Calculated properties

Formula  Symmetry  System  Functional  Remark  Result  measured
hexagonal ordered NbSe₀.₅S₀.₅  P6̄m2  lattice parameters set to V₂SeS values  PBE  -  electronic DOS in a window of about ±0.2 eV centered on the Fermi energy 0.559 states/eV per atom; mean magnitude of the group velocity on the Fermi surface 5.446 10⁵ m/s  -
rhombohedral silver copper oxide Ag₂CuO₂  R3̄m  -  PET-OMat-S (machine-learned potential)  -  compression modulus 121 GPa  -
trigonal ordered Cd₀.₅Zn₀.₅O  P3m1  (0001)-plane biaxial strain: +1%  PBE  -  lattice parameter along the a axis 3.465 angstrom; unit cell dimension c 5.624 angstrom; crystallographic density Dx 5.958 g/cm^3; mean nearest-neighbour (NN) spacing 2.050 angstrom; shortest bond length from Zn to its first coordination sphere 1.971 angstrom; distance from zinc to the furthest atom in its first coordination sphere 2.076 angstrom  -
zirconium tin sulfide ZrSnS₄  -  two-dimensional (2D) nanosheet  WC  doubtful: the gap is so narrow that the bands may be inverted  direction-averaged hole mass mh (harmonic mean) 0.319 m₀  -
hexagonal carborundum (SiC)  P6̄m2  uniaxial ε_[11̄00] = +2%, ε⊥ = 0  rev-vdW-DF2  doubtful  direction-averaged hole mass mh (harmonic mean) 0.726 m₀  unstrained SiC (α, hexagonal, P63mc): hole mass = 1 m_e
tetragonal Al₂S₂Te  I4₁md  -  SevenNet-0 (machine-learned potential)  -  C44 16.34 GPa; Poisson's ratio from the Hill-averaged bulk and shear moduli 0.203; isotropic aggregate VP 3.590 km s⁻¹; shear sound speed (polycrystalline) 2.191 km s⁻¹; Debye temperature (elastic) 241.6 K  -
Zr3TiSnAl3  Pm  -  r2SCAN+D3(BJ)  -  cell volume per atom 18.8 Å³/atom  -
trigonal zinc germanium dinitride (ZnGeN₂)  P3m1  -  r2SCAN  -  crystallographic density Dx 5.978 g/cm^3; mean nearest-neighbour (NN) spacing 1.870 angstrom; lattice parameter along the a axis 3.170 angstrom; unit cell dimension c 5.298 angstrom; d_min(Zn–any atom) 1.964 angstrom  -